Computed values

Crystal  Symmetry  Theory  Formation energy from the elements [eV per atom]
Al2VTi  No. 139  r²SCAN  -0.4
RhBiSr2O5  No. 62  r²SCAN+rVV10  -2.0